Within RPBE-D3(0) on r²SCAN+rVV10 geometries, one Cl atom on free-standing monolayer h-BN with a mono-H-terminated tetravacancy (one N and its three neighbours removed, 6 terminated rim atoms) (remark: r2SCAN+rVV10 missed the one such barrier measured; the atom probably desorbs more easily than it passes; partly strain, at r2SCAN+rVV10's lattice constant) is found to have a ΔE‡ for passage through the sheet (from the landing site) of 1.25 eV. Within HSE06 ΔSCF on r²SCAN+rVV10 geometries, a surface Y atom (bonded to 5 O, and to Cl of the adsorbate; 1.1 Å below the adsorbate-free surface's top heavy atom; Y-O 2.17 to 2.55 Å, Y-adsorbate Cl 2.91 Å) beside reacted HfCl4 (split into Cl3Hf (on O and Y) and Cl (on Y)) on bare bixbyite Y2O3(111) (coverage 0.52 per nm²) (remark: its lab check passed, but had no case like this; its calibration, in a metal, may not carry over; other products may be lower; less sure for a transition metal in a compound) is found to have an Y 3d5/2 binding energy (referenced to the vacuum level of the adsorbate-free surface, calibrated to one measured line) of 161.62 eV. one S_N substitutional defect in the outermost atomic plane of the ε-TaN(101̄1) surface with N termination was studied in r²SCAN+rVV10 on rescaled rev-vdW-DF2 geometries (remark: the same calculation in rev-vdW-DF2 missed its lab check on pure metals), where its substitution energy (S taken from gaseous H2S minus H2, N returned to gaseous NH3 minus 3/2 H2) equals -1.10 eV and its energy change on moving the impurity to this site from an equivalent site 4.8 Å below the surface equals -4.00 eV. Within ωB97M-V/SMD//B3LYP-D4, aqueous-phase Si–C bond cleavage by H2O in a SiF₃-CH₃ cluster model of low-k organosilicate glass (1 additional explicit water molecule(s), neat water, associative pathway) (remark: this method missed its lab check) is found to have a ΔE_elec of the intermediate (adduct) vs. separated reactants of -13.7 kJ/mol and a ΔE‡_elec (separated reactants → TS2, Si–C bond rupture, 2 × H transfer) of 119.9 kJ/mol. Within PBEsol (partly with r²SCAN force constants) + T-matrix, a phosphorus atom occupying an aluminum lattice site in corundum (aluminium oxide) (electrically neutral) (remark: not checked against measurements) is found to have a frequency of the lowest phonon-scattering resonance, sharp or broad, determined from scattering phase shifts of 5.2 THz. OH on Se's site in free-standing monolayer SnSe (puckered) was studied in dielectric-dependent range-separated hybrid r²SCAN (remark: one charge is never the lowest in HSE06 (negative U); such values missed their lab check), where its transition level ε(+1/0) measured from the VBM equals 1.40 eV, its transition level ε(+1/0) measured down from the CBM equals 0.79 eV, its ε(+1/0) − E_vac equals -3.68 eV, its transition level ε(0/−1) measured from the VBM equals 1.32 eV, its transition level ε(0/−1) measured down from the CBM equals 0.87 eV and its ε(0/-1) − E_vac equals -3.76 eV. An In atom (bonded to 5 O at 2.10 to 2.21 Å) in a-In-Zn-O (cation ratio In:Zn = 5:1) (defect-free quenched configuration #3) was studied in LAK on r²SCAN geometries (remark: such values missed their lab check, which had only other elements; a learned potential made the glass), where its quadrupole coupling constant C_Q of ¹¹⁵In equals 158 MHz. Within HISS + one-dimensional multiphonon theory with HSE06 coupling, the carbon interstitial neighboring substitutional platinum in elemental silicon (net spin moment: 0 μB for charge 0, 1 μB for charge -1, metastable defect configuration for charge 0) (remark: the same atoms are lower as another defect; a lower electronic state was found; the carrier changes its orbital on the way; from an extrapolated curve; near or past the s-wave limit, so it only shows fast capture; such values missed their lab check badly, and real capture can be far faster) is found to have a direct multiphonon-emission cross section for valence-band hole capture at room temperature, q = -1 of 3.4e-14 cm². The 14 non-hydroxyl O atoms (those within 4 Å of the defect) at interstitial H (charge -1; as a hydroxyl; nearest metals Ga at 2.4 Å, Zn at 2.5 Å, Zn at 2.5 Å, Ga at 2.8 Å and Ga at 3.0 Å) in amorphous Ga-Zn oxide (Ga:Zn = 1:1) was studied in DFT-r2SCAN (remark: not checked against measurements; a learned potential made the glass; metals trap two of the electrons; without the cell's charged background, about 0.2 eV higher per unit of positive charge), where its average initial-state O 1s BE shift vs. the same atoms in the defect-free cell equals -0.03 eV. Within rev-vdW-DF2, the reaction NiCp(NO)* → Ni(Cp)* + NO* on Si-terminated NiSi2(111) precovered with 5.2 CH3 per nm² (1.15 nm² cell) is found to have a Ni-N separation at the saddle point for the dissociating bond of 2.45 Å, a ν_imag of the transition state (magnitude, slab frozen) of 132 cm-1, a transition-state net Bader charge of the adsorbate of -0.85 e and a ZPE correction to the forward barrier of -0.02 eV. Within HSE06 on r²SCAN geometries, an O atom (bonded to 1 Ga and 3 Zn; 3.24 Å from the defect) at interstitial H (charge +1; as a hydroxyl; nearest metals Ga at 2.2 Å, Ga at 2.4 Å, Zn at 2.5 Å, Zn at 2.7 Å and Zn at 2.9 Å) in amorphous Ga-Zn oxide (Ga:Zn = 1:2) (remark: such values missed their lab check; a learned potential made the glass) is found to have a ¹⁷O quadrupole coupling C_Q (eQV_zz/h) of -3.71 MHz. Within RPBE on rescaled rev-vdW-DF2 geometries, inward diffusion of S at the Ti(0001) surface (1.9 S atoms/nm², from its most stable site up to 2.15 Å deep to that 2.15 to 4.3 Å deep) (remark: not checked against measurements; magnetic, but relaxed without spin) is found to have an overall barrier height excluding zero-point energy of 1.37 eV.